Simulation summary

Ti3Ta5C8 [C222, #21], point defect V_{Ti}[0] (site 2 of 2), 32-atom cell, μi = μi(pure element) by PET-MAD-S 1.6 (machine-learned potential) -> defect formation energy 6.02 eV
InNb [I4/mmm, #139], point defect N_{i}[0], supercell size: 24 atoms, chemical potential limit: Nb-rich by r2SCAN -> defect formation energy -0.84 eV
BiNi2Y5 [Fmmm, #69], point defect Ni_{i}[0], 32-atom cell, μi = μi(pure element) by PBEsol -> defect formation energy 0.26 eV
Co3Sc2Si [P63/mmc, #194], point defect Co_{Sc}[0], 36-atom cell, μi = μi(pure element) by r2SCAN -> defect formation energy 0.81 eV
ZrMg2O4 [C2/m, #12], point defect V_{Mg}[0], 42-atom cell, μi = μi(pure element) by HSE06 -> defect formation energy 9.14 eV
Sr3GeSe4 [Pmn21, #31], point defect O_{i}[0], 32-atom cell, μi = μi(pure element) by PBEsol -> defect formation energy -1.31 eV
SnSi2 [P2/m, #10], point defect H_{i}[0], supercell size: 24 atoms, chemical potential limit: Si-rich by r2SCAN -> defect formation energy 1.27 eV
Ge5Si4C [Imm2, #44], point defect Si_{Ge}[0] (site 2 of 5), 50-atom cell, μi = μi(pure element) by PET-MAD-S 1.6 (machine-learned potential) -> defect formation energy -0.10 eV
GaSc6YN8 [Pmm2, #25], point defect Y_{Sc}[0] (site 5 of 6), 32-atom cell, μi = μi(pure element) by r2SCAN (remark: doubtful: the cells may differ in a second way, such as a distortion that only some of them made, so their differences needn't come from the stated change) -> defect formation energy 1.06 eV
Y2CS [R-3m, #166], point defect V_{Y}[0], 28-atom cell, μi = μi(pure element) by r²SCAN+rVV10 -> defect formation energy 7.70 eV
GaNi6Fe [P4/mmm, #123], point defect Fe_{Ni}[0] (next to 2 Fe, 2 Ga and 8 Ni), 32-atom cell, μi = μi(pure element) by r2SCAN -> defect formation energy 0.31 eV
As2SSe2 [R-3m, #166], point defect Li_{i}[0], 35-atom cell, μi = μi(pure element) by r²SCAN+D4 (remark: doubtful: it includes the strain energy of another functional's geometry) -> defect formation energy -0.88 eV
IrCuIn4 [Fmmm], neutral In vacancy, 24-atom cell, from the pure elements by r²SCAN+SOC (remark: doubtful: it includes the strain energy of another functional's geometry) -> defect formation energy 0.77 eV
ordered Hf0.75Ti0.25N [C2/m, #12], point defect V_{Hf}[0] (site 3 of 4), 48-atom cell, μi = μi(pure element) by PBEsol -> defect formation energy 2.95 eV
ordered W0.5Mo0.5Ge2 [Cmmm, #65], point defect V_{W}[0], 36-atom cell, μi = μi(pure element) by PET-OMat-S (machine-learned potential) -> defect formation energy 1.74 eV
MoNb2Si2 [P4/mbm, #127], point defect C_{i}[0], 30-atom cell, μi = μi(pure element) by r2SCAN -> defect formation energy 0.72 eV
antimony sulfoiodide (SbSI) [C2/m, #12], point defect Sb_{I}[0], 36-atom cell, μi = μi(pure element) by vdW-DF2 (remark: doubtful: it includes the strain energy of another functional's geometry) -> defect formation energy 2.72 eV
GaIn3La3 [P-1, #2], point defect V_{La}[0] (8-fold site), 28-atom cell, μi = μi(pure element) by MACE-MPA-0 (machine-learned potential) -> defect formation energy 2.43 eV
Zn2La13 [P-1, #2], point defect V_{La}[0] (site 1 of 7), supercell size: 30 atoms, chemical potential limit: La-rich by HSE06 (remark: doubtful: it includes the strain energy of another functional's geometry) -> defect formation energy 1.21 eV
ordered Sc0.5Ga0.25Al0.25N [I-4, #82], point defect N_{i}[0], 32-atom cell, μi = μi(pure element) by r2SCAN -> defect formation energy 2.62 eV
USbTe [P4/nmm, #129], point defect Sb_{Te}[0], 24-atom cell, μi = μi(pure element) by LDA (remark: doubtful: it includes the strain energy of another functional's geometry) -> defect formation energy 0.70 eV
In7PAs4Sb2 [R3m, #160], point defect V_{In}[0] (site 3 of 7), 42-atom cell, μi = μi(pure element) by HSE06 (remark: doubtful: it includes the strain energy of another functional's geometry) -> defect formation energy 2.13 eV
InSr2KBr6 [R3, #146], point defect K_{Sr}[0] (site 2 of 2), 30-atom cell, μi = μi(pure element) by vdW-DF-cx (remark: doubtful: it includes the strain energy of another functional's geometry) -> defect formation energy 2.71 eV
1T-hafnium ditelluride, point defect V_{Te}[0], supercell size: 27 atoms, chemical potential limit: Hf-rich by MACE-MPA-0 (machine-learned potential) (remark: doubtful: it includes the strain energy of another functional's geometry) -> defect formation energy 0.88 eV
FeMn3Sc2 [P63/mmc, #194], point defect Sc_{Fe}[0], 36-atom cell, μi = μi(pure element) by r2SCAN -> defect formation energy 1.55 eV
Ga2CuInO4 [C2/m, #12], point defect Ga_{Cu}[0], 32-atom cell, μi = μi(pure element) by LDA (remark: doubtful: it includes the strain energy of another functional's geometry) -> defect formation energy -1.04 eV
WV [Fd-3m, #227], point defect C_{i}[0], supercell size: 32 atoms, chemical potential limit: V-rich by HSE06 (remark: doubtful: it includes the strain energy of another functional's geometry) -> defect formation energy -0.15 eV
MgFr2H4 [I4/mmm, #139], point defect H_{i}[0], 35-atom cell, μi = μi(pure element) by PBEsol -> defect formation energy 2.28 eV
Sc5CSe4 [I4/m], neutral Sc vacancy (6-fold site), 30-atom cell, from the pure elements by BEEF-vdW (remark: doubtful: it includes the strain energy of another functional's geometry) -> defect formation energy 1.63 eV
Al3Ga3AsSb5 [P3m1, #156], point defect Ga_{Al}[0] (site 3 of 3), 36-atom cell, μi = μi(pure element) by r2SCAN -> defect formation energy 0.28 eV
In2Cu2NiRhZr2 [P-4m2, #115], point defect V_{Rh}[0], 32-atom cell, μi = μi(pure element) by r2SCAN -> defect formation energy 1.58 eV
GaCuPt2 [I4/mmm, #139], point defect Cu_{Pt}[0], 32-atom cell, μi = μi(pure element) by rev-vdW-DF2 (remark: doubtful: it includes the strain energy of another functional's geometry) -> defect formation energy 0.63 eV